Task: estimate the r²SCAN result for ZrPt9In2 (P4/mmm, #123).
Answer: mean interband ε″ (800–2500 nm) 32

Task: estimate the r²SCAN result for YbPd2Si (Pnma, #62).
Answer: mean interband ε″ (800–2500 nm) 34

Task: estimate the r²SCAN result for Sr4InGa2 (R-3m, #166).
Answer: mean interband ε″ (800–2500 nm) 33

Task: estimate the r²SCAN result for Ru2CuAl3 (Cmmm).
Answer: mean interband ε″ (800–2500 nm) 23